{"formula": "4H-silicon carbide", "sg": "P6_3mc, #186", "case": "substitutional Sc impurity at the Si site, 4H polytype, quasi-cubic (k) Si site, charge -1, no free-carrier scattering, 1e20 defects/cm³", "xc": "r2SCAN + T-matrix and Boltzmann transport", "remark": "this method missed its lab check on dopants that give free carriers; the defect's scattering is probably a little low", "mean phonon-defect scattering rate from the force-constant change alone (2 THz) [ns⁻¹]": 0.24, "mean phonon-defect scattering rate from the force-constant change alone (3 THz) [ns⁻¹]": 1.3, "mean phonon-defect scattering rate from the force-constant change alone (4 THz) [ns⁻¹]": 5.5, "mean phonon-defect scattering rate from the force-constant change alone (6 THz) [ns⁻¹]": 110, "mean phonon-defect scattering rate from the force-constant change alone (8 THz) [ns⁻¹]": 130, "mean phonon-defect scattering rate from the force-constant change alone (12 THz) [ns⁻¹]": 44}
{"formula": "zinc-blende InP", "sg": "F-43m", "case": "Te on P's site, charge +1, no free-carrier scattering, 1e20 defects/cm³", "xc": "PBEsol (partly with r2SCAN force constants) + T-matrix and Boltzmann transport", "remark": "the same calculation in r2SCAN missed its lab check on dopants that give free carriers; the defect's scattering is probably a little low", "mean phonon-defect scattering rate from the force-constant change alone (0.5 THz) [ns⁻¹]": 0.014, "mean phonon-defect scattering rate from the force-constant change alone (1 THz) [ns⁻¹]": 0.59, "mean phonon-defect scattering rate from the force-constant change alone (1.5 THz) [ns⁻¹]": 20, "mean phonon-defect scattering rate from the force-constant change alone (2 THz) [ns⁻¹]": 25, "mean phonon-defect scattering rate from the force-constant change alone (3 THz) [ns⁻¹]": 1.8}
{"formula": "rhombohedral ZnInGaO4 (indium gallium zinc oxide)", "sg": "R3m, #160", "case": "substitutional Er impurity at the Zn site, ordered model, charge +1, no free-carrier scattering, 1e20 defects/cm³", "xc": "r2SCAN + T-matrix and Boltzmann transport", "remark": "this method missed its lab check on dopants that give free carriers; the defect's scattering is probably a little low; the real, disordered material conducts heat much less well", "mean phonon-defect scattering rate from the force-constant change alone (0.5 THz) [ns⁻¹]": 0.026, "mean phonon-defect scattering rate from the force-constant change alone (1 THz) [ns⁻¹]": 0.34, "mean phonon-defect scattering rate from the force-constant change alone (1.5 THz) [ns⁻¹]": 2.5, "mean phonon-defect scattering rate from the force-constant change alone (2 THz) [ns⁻¹]": 6.2, "mean phonon-defect scattering rate from the force-constant change alone (3 THz) [ns⁻¹]": 46, "mean phonon-defect scattering rate from the force-constant change alone (4 THz) [ns⁻¹]": 15}
{"formula": "zincblende Ge0.5Si0.5", "sg": "F-43m, #216", "case": "substitutional Pd impurity at the Si site, ordered model, neutral, 1e20 defects/cm³", "xc": "r2SCAN + T-matrix and Boltzmann transport", "remark": "this method missed its lab check; rough, as its electronic state depends on the k-points; the real, disordered material conducts heat much less well; rough, as an atom is too loosely held to be harmonic", "mean phonon-defect scattering rate from the force-constant change alone (0.5 THz) [ns⁻¹]": 220, "mean phonon-defect scattering rate from the force-constant change alone (1 THz) [ns⁻¹]": 23, "mean phonon-defect scattering rate from the force-constant change alone (1.5 THz) [ns⁻¹]": 55, "mean phonon-defect scattering rate from the force-constant change alone (2 THz) [ns⁻¹]": 120, "mean phonon-defect scattering rate from the force-constant change alone (3 THz) [ns⁻¹]": 97, "mean phonon-defect scattering rate from the force-constant change alone (4 THz) [ns⁻¹]": 89}
{"formula": "zincblende boron nitride", "case": "substitutional P impurity at the B site, neutral, 1e20 defects/cm³", "xc": "HSE06 (partly with r2SCAN force constants) + T-matrix and Boltzmann transport", "remark": "the same calculation in r2SCAN missed its lab check; from a small supercell, whose images affect the defect strongly", "mean phonon-defect scattering rate from the force-constant change alone (3 THz) [ns⁻¹]": 0.18, "mean phonon-defect scattering rate from the force-constant change alone (4 THz) [ns⁻¹]": 0.60, "mean phonon-defect scattering rate from the force-constant change alone (6 THz) [ns⁻¹]": 3.8, "mean phonon-defect scattering rate from the force-constant change alone (8 THz) [ns⁻¹]": 18, "mean phonon-defect scattering rate from the force-constant change alone (12 THz) [ns⁻¹]": 110, "mean phonon-defect scattering rate from the force-constant change alone (16 THz) [ns⁻¹]": 110}
{"formula": "wurtzite zinc oxide", "sg": "P6_3mc, #186", "case": "substitutional Bi impurity at the Zn site, charge +1, no free-carrier scattering, 1e20 defects/cm³", "xc": "PBEsol (partly with r2SCAN force constants) + T-matrix and Boltzmann transport", "remark": "the same calculation in r2SCAN missed its lab check on dopants that give free carriers; the defect's scattering is probably a little low; the longest shear waves are probably too slow", "mean phonon-defect scattering rate from the force-constant change alone (0.5 THz) [ns⁻¹]": 0.24, "mean phonon-defect scattering rate from the force-constant change alone (1 THz) [ns⁻¹]": 3.5}
{"formula": "cubic diamond (carbon)", "case": "substitutional Cr, neutral, 2 unpaired electrons, 1e20 defects/cm³", "xc": "PBEsol (partly with r2SCAN force constants) + T-matrix and Boltzmann transport", "remark": "the same calculation in r2SCAN missed its lab check; leaves out scattering by the defect's spin or reorientation; from a small supercell, whose images affect the defect strongly", "mean phonon-defect scattering rate from the force-constant change alone (4 THz) [ns⁻¹]": 0.54, "mean phonon-defect scattering rate from the force-constant change alone (6 THz) [ns⁻¹]": 3.2, "mean phonon-defect scattering rate from the force-constant change alone (8 THz) [ns⁻¹]": 15, "mean phonon-defect scattering rate from the force-constant change alone (12 THz) [ns⁻¹]": 310, "mean phonon-defect scattering rate from the force-constant change alone (16 THz) [ns⁻¹]": 170, "mean phonon-defect scattering rate from the force-constant change alone (24 THz) [ns⁻¹]": 100}
{"formula": "germanium-I", "case": "substitutional Y, charge -1, Y relaxed off the site, no free-carrier scattering, 1e20 defects/cm³", "xc": "HSE06 (partly with r2SCAN force constants) + T-matrix and Boltzmann transport", "remark": "the same calculation in r2SCAN missed its lab check on dopants that give free carriers; from a small supercell, whose images affect the defect strongly; rough, as an atom is too loosely held to be harmonic", "mean phonon-defect scattering rate from the force-constant change alone (0.5 THz) [ns⁻¹]": 0.31, "mean phonon-defect scattering rate from the force-constant change alone (1 THz) [ns⁻¹]": 33, "mean phonon-defect scattering rate from the force-constant change alone (1.5 THz) [ns⁻¹]": 44, "mean phonon-defect scattering rate from the force-constant change alone (2 THz) [ns⁻¹]": 130, "mean phonon-defect scattering rate from the force-constant change alone (3 THz) [ns⁻¹]": 100, "mean phonon-defect scattering rate from the force-constant change alone (4 THz) [ns⁻¹]": 81}
{"formula": "cubic BAs", "sg": "F-43m", "case": "N on As's site, charge -1, 1 unpaired electron, N relaxed off the site, no free-carrier scattering, 1e20 defects/cm³", "xc": "r2SCAN + T-matrix and Boltzmann transport", "remark": "this method missed its lab check on dopants that give free carriers; leaves out scattering by the defect's spin or reorientation", "mean phonon-defect scattering rate from the force-constant change alone (1.5 THz) [ns⁻¹]": 0.41, "mean phonon-defect scattering rate from the force-constant change alone (2 THz) [ns⁻¹]": 1.4, "mean phonon-defect scattering rate from the force-constant change alone (3 THz) [ns⁻¹]": 12, "mean phonon-defect scattering rate from the force-constant change alone (4 THz) [ns⁻¹]": 65, "mean phonon-defect scattering rate from the force-constant change alone (6 THz) [ns⁻¹]": 54, "mean phonon-defect scattering rate from the force-constant change alone (8 THz) [ns⁻¹]": 65}
{"formula": "zinc-blende GaAs", "sg": "F-43m", "case": "S on As's site, charge +1, no free-carrier scattering, 1e20 defects/cm³", "xc": "r2SCAN + T-matrix and Boltzmann transport", "remark": "this method missed its lab check on dopants that give free carriers; the defect's scattering is probably a little low", "mean phonon-defect scattering rate from the force-constant change alone (0.5 THz) [ns⁻¹]": 0.0020, "mean phonon-defect scattering rate from the force-constant change alone (1 THz) [ns⁻¹]": 0.042, "mean phonon-defect scattering rate from the force-constant change alone (1.5 THz) [ns⁻¹]": 0.48, "mean phonon-defect scattering rate from the force-constant change alone (2 THz) [ns⁻¹]": 3.7, "mean phonon-defect scattering rate from the force-constant change alone (3 THz) [ns⁻¹]": 6.6, "mean phonon-defect scattering rate from the force-constant change alone (4 THz) [ns⁻¹]": 8.3}
{"formula": "β-Ga2O3", "sg": "C2/m", "case": "S on O's site, threefold (two octahedral Ga neighbors) O site, neutral, 1e20 defects/cm³", "xc": "r2SCAN + T-matrix and Boltzmann transport", "remark": "this method missed its lab check; the longest shear waves are probably too slow", "mean phonon-defect scattering rate from the force-constant change alone (1 THz) [ns⁻¹]": 0.062}
{"formula": "wurtzite aluminum nitride", "sg": "P6_3mc, #186", "case": "substitutional C impurity at the N site, neutral, 1 unpaired electron, 1e20 defects/cm³", "xc": "PBEsol (partly with r2SCAN force constants) + T-matrix and Boltzmann transport", "remark": "the same calculation in r2SCAN missed its lab check; leaves out scattering by the defect's spin or reorientation; from a small supercell, whose images affect the defect strongly; rough, as a distortion around the defect is nearly unstable; the force constants are rough; sensitive to a small gap between the defect's levels", "mean phonon-defect scattering rate from the force-constant change alone (2 THz) [ns⁻¹]": 850, "mean phonon-defect scattering rate from the force-constant change alone (3 THz) [ns⁻¹]": 190, "mean phonon-defect scattering rate from the force-constant change alone (4 THz) [ns⁻¹]": 120, "mean phonon-defect scattering rate from the force-constant change alone (6 THz) [ns⁻¹]": 73, "mean phonon-defect scattering rate from the force-constant change alone (8 THz) [ns⁻¹]": 78, "mean phonon-defect scattering rate from the force-constant change alone (12 THz) [ns⁻¹]": 69}
{"formula": "cubic boron phosphide", "case": "substitutional Sn impurity at the P site, charge -1, no free-carrier scattering, 1e20 defects/cm³", "xc": "r2SCAN + T-matrix and Boltzmann transport", "remark": "this method missed its lab check on dopants that give free carriers", "mean phonon-defect scattering rate from the force-constant change alone (1.5 THz) [ns⁻¹]": 0.0066, "mean phonon-defect scattering rate from the force-constant change alone (2 THz) [ns⁻¹]": 0.020, "mean phonon-defect scattering rate from the force-constant change alone (3 THz) [ns⁻¹]": 0.11, "mean phonon-defect scattering rate from the force-constant change alone (4 THz) [ns⁻¹]": 0.41, "mean phonon-defect scattering rate from the force-constant change alone (6 THz) [ns⁻¹]": 6.6, "mean phonon-defect scattering rate from the force-constant change alone (8 THz) [ns⁻¹]": 44}
{"formula": "cubic MgO (magnesium oxide)", "sg": "Fm-3m, #225", "case": "substitutional Zn impurity at the Mg site, neutral, 1e20 defects/cm³", "xc": "HSE06 (partly with r2SCAN force constants) + T-matrix and Boltzmann transport", "remark": "the same calculation in r2SCAN missed its lab check", "mean phonon-defect scattering rate from the force-constant change alone (2 THz) [ns⁻¹]": 0.016, "mean phonon-defect scattering rate from the force-constant change alone (3 THz) [ns⁻¹]": 0.078, "mean phonon-defect scattering rate from the force-constant change alone (4 THz) [ns⁻¹]": 0.24, "mean phonon-defect scattering rate from the force-constant change alone (6 THz) [ns⁻¹]": 1.5, "mean phonon-defect scattering rate from the force-constant change alone (8 THz) [ns⁻¹]": 23, "mean phonon-defect scattering rate from the force-constant change alone (12 THz) [ns⁻¹]": 14}
{"formula": "zincblende aluminum arsenide", "case": "substitutional P impurity at the Al site, charge +2, no free-carrier scattering, 1e20 defects/cm³", "xc": "HSE06 (partly with r2SCAN force constants) + T-matrix and Boltzmann transport", "remark": "the same calculation in r2SCAN missed its lab check on dopants that give free carriers; the defect's scattering is probably a little low", "mean phonon-defect scattering rate from the force-constant change alone (0.5 THz) [ns⁻¹]": 0.0029, "mean phonon-defect scattering rate from the force-constant change alone (1 THz) [ns⁻¹]": 0.074, "mean phonon-defect scattering rate from the force-constant change alone (1.5 THz) [ns⁻¹]": 0.53, "mean phonon-defect scattering rate from the force-constant change alone (2 THz) [ns⁻¹]": 4.0, "mean phonon-defect scattering rate from the force-constant change alone (3 THz) [ns⁻¹]": 48, "mean phonon-defect scattering rate from the force-constant change alone (4 THz) [ns⁻¹]": 30}
{"formula": "zinc-blende GaP", "sg": "F-43m", "case": "Sb on P's site, neutral, 1e20 defects/cm³", "xc": "HSE06 (partly with r2SCAN force constants) + T-matrix and Boltzmann transport", "remark": "the same calculation in r2SCAN missed its lab check", "mean phonon-defect scattering rate from the force-constant change alone (0.5 THz) [ns⁻¹]": 0.00092, "mean phonon-defect scattering rate from the force-constant change alone (1 THz) [ns⁻¹]": 0.018, "mean phonon-defect scattering rate from the force-constant change alone (1.5 THz) [ns⁻¹]": 0.13, "mean phonon-defect scattering rate from the force-constant change alone (2 THz) [ns⁻¹]": 0.81, "mean phonon-defect scattering rate from the force-constant change alone (3 THz) [ns⁻¹]": 21}